Computed values

| Compound | Space group | Case | Functional | Remark | Result |
|---|---|---|---|---|---|
| Pd2Si | P31m | Au substituting for Pd (4-fold site), 1 in 18 | r2SCAN+rVV10 | - | electronic DOS in a window of about ±0.4 eV centered on the Fermi energy 0.170 states/eV per atom |
| Ta5VSn2 | P-4m2 | substitutional In impurity at the Sn site, 1/8 substitution | HSE06 | doubtful: it includes the strain energy of another functional's geometry | ΔE_sub 0.9 eV |